Calculated properties

Task: estimate the DFT-r2SCAN result for BaAu₁₀Al₂ in Fmmm.
Answer: electrons per atom (filled shells, Ba 5p) 6.0, band centre from the Fermi level (filled shells, Ba 5p) -13.60 eV, electrons per atom (filled shells, Au 5d) 9.7, band centre from the Fermi level (filled shells, Au 5d) -4.71 eV, electrons per atom (filled shells, Al 3p) 2.6 and band centre from the Fermi level (filled shells, Al 3p) -4.66 eV